Calculated properties

compound, symmetry, case, functional, remark, result, experimental value
B2 SrCd, -, -, r²SCAN, -, D(E) averaged from about 0.2 eV below to about 0.2 eV above E_F 0.708 states/eV per atom; Fermi-surface average of v_F 6.185 10⁵ m/s, -
zinc-blende GaBi, -, uniaxial [001] strain of +0.8%, PBEsol+D3(BJ), "doubtful: the k-mesh, or the interpolation on it, may be too coarse", D(E) averaged from about 0.2 eV below to about 0.2 eV above E_F 0.085 states/eV per atom, -
Fe3PtNi3, "R3m, #160", -, PBE, -, D(E) averaged from about 0.2 eV below to about 0.2 eV above E_F 0.967 states/eV per atom; spin polarisation near the Fermi level -64.79 %; max. atomic spin moment m_s 2.766 μ_B, -
IrAl3, "C2/m, #12", -, LDA, -, D(E) averaged from about 0.2 eV below to about 0.2 eV above E_F 0.306 states/eV per atom, -
Sr2FePtO6, "P4/mmm, #123", -, PBE, -, D(E) averaged from about 0.2 eV below to about 0.2 eV above E_F 0.481 states/eV per atom; spin polarisation near the Fermi level -31.18 %; max. atomic spin moment m_s 3.087 μ_B, -
ScVSn2, "Pmn21, #31", antiferromagnetic order between adjacent (001) planes, PBEsol, -, D(E) averaged from about 0.2 eV below to about 0.2 eV above E_F 0.796 states/eV per atom; max. atomic spin moment m_s 1.563 μ_B; relative energy vs. FM start 2.75 meV per V atom, -
LiRu3Si2, "P6/mmm, #191", cell parameters taken from YRu3Si2, PBEsol, -, D(E) averaged from about 0.2 eV below to about 0.2 eV above E_F 0.974 states/eV per atom; spin polarisation near the Fermi level -7.02 %; max. atomic spin moment m_s 0.494 μ_B, -
HfZrW2Mo2, "Imm2, #44", "(001) biaxial strain, ε_∥ = +2.25%, ε_⊥ = 0", PBE+SOC, -, D(E) averaged from about 0.2 eV below to about 0.2 eV above E_F 0.515 states/eV per atom, -
LaIr3Ge2, "P6/mmm, #191", uniaxial [1-100] strain of -1.5%, AM05, -, "D(E) averaged from about 0.2 eV below to about 0.2 eV above E_F 0.363 states/eV per atom; E_strain 3.634 meV/atom; uniaxial stress (+ tensile, − compressive) -4.409 GPa", -
YTiO3, "Pm-3m, #221", -, PBE, -, D(E) averaged from about 0.2 eV below to about 0.2 eV above E_F 0.393 states/eV per atom; G_Hill 58.12 GPa; aggregate Young's modulus Y (VRH) 158.2 GPa; elastic stiffness coefficient c11 340.3 GPa; elastic stiffness coefficient c12 114.4 GPa; elastic stiffness coefficient c44 35.99 GPa, -
PbZnTe2, R-3m, -, LDA, -, D(E) averaged from about 0.2 eV below to about 0.2 eV above E_F 0.220 states/eV per atom; Fermi-surface average of v_F 6.094 10⁵ m/s, -
Nb2ZrTi2N5, "Cm, #8", cell parameters taken from Hf2ZrTi2N5, rev-vdW-DF2, -, D(E) averaged from about 0.2 eV below to about 0.2 eV above E_F 0.424 states/eV per atom, -
HfVB2, "Pmn21, #31", cell parameters taken from HfTiB2, PBEsol, -, D(E) averaged from about 0.2 eV below to about 0.2 eV above E_F 0.430 states/eV per atom, -
α-Ta, -, at a pressure of 6 GPa, PBEsol, -, D(E) averaged from about 0.2 eV below to about 0.2 eV above E_F 1.267 states/eV per atom; Fermi-surface average of v_F 6.332 10⁵ m/s; T_m 3288 K, "Ta (bcc, Im-3m) at ambient pressure: melting point = 3271 K"
Pd3Fe, "C2/m, #12", cell parameters taken from Ni3Fe, PBEsol, -, D(E) averaged from about 0.2 eV below to about 0.2 eV above E_F 1.027 states/eV per atom; Fermi-surface average of v_F 3.567 10⁵ m/s; spin polarisation near the Fermi level -1.72 %; max. atomic spin moment m_s 2.454 μ_B, "unstrained Pd3Fe (Pm-3m): ordered moment = 3 μB (for Fe, atomically ordered, neutron diffraction)"
Si5C3, "Pm, #6", at a pressure of 3 GPa, PBEsol, -, D(E) averaged from about 0.2 eV below to about 0.2 eV above E_F 0.226 states/eV per atom, -